We ran HISS on an O vacancy with added H near the interface of amorphous Al2O3 on amorphous In3GaZn2O8 (1.3 Å into the amorphous In3GaZn2O8 from interface 1) (remark: one site in one model; shallow levels aren't counted; the passivant doesn't stay bonded at the defect; includes a wider rearrangement of the stack) and found that its stable defect charge from VBM to CBM of amorphous In₃GaZn₂O₈ is 3 e. When an O vacancy with added H near the interface of amorphous HfO2 on amorphous In3GaZn2O8 (0.8 Å into the amorphous HfO2 from interface 1) is calculated with HSE06 (remark: one site in one model; shallow levels aren't counted; the passivant doesn't stay bonded at the defect; the defect moves or rebonds away from this site), the stable defect charge from VBM to CBM of amorphous In₃GaZn₂O₈ is 3 e.